Computed values

formula	space group	case	method	remark	result
monoclinic HfO2	P21/c, no. 14	Sn-W pair (Sn(Hf)–W(Hf)), charge -1, spin 1/2, about C1 symmetry, nucleus: Hf with 7 O at 2.05 to 2.24 Å, 3.4 Å from the atom with the most spin	HSE06 hybrid DFT	this charge is never the stable one; may be spin-contaminated	N↑ − N↓ in the atom's Voronoi cell 0.004 electrons; Nd↑ − Nd↓ in the atom's PAW sphere 0.003 electrons
4H-SiC	P63mc	Sc on Si's site next to interstitial F, 4H polytype, charge +1, spin 1/2, on the quasi-cubic site of Si, about Cs symmetry, nucleus: Sc with 1 F at 1.88 Å, 4 C at 2.06 to 2.20 Å and 3 Si at 2.60 Å, part of the defect, 2.17 Å from the atom with the most spin	DD-PBE0 on HSE06 geometries	-	N↑ − N↓ in the atom's Voronoi cell 0.091 electrons